Computed values

When the band of the antisymmetric N-C stretch of CH3 bonded to N (mixed with the rock of CH3 bonded to N; the lower in wavenumber of 2 such; one mode per cell) at the reacting site after the step N-H* + Hf(NMe2)4 → N-Hf(NMe2)3* + HNMe2 on AlN(10-10) with 1 ML NH<sub>2</sub> atop surface Al and 1 ML H atop surface N (one per site) (0.9 nm² cell) is calculated with r2SCAN+rVV10 (remark: noisy force constants; the product may have lower forms), the Cartesian spring constant between the bonded atoms along the internuclear axis is 19.3 eV/Å² and the contribution of the assigned motion to the band is 52 %.